Simulation summary

* HPbOI, sheet: HSEsol EA 2.87 eV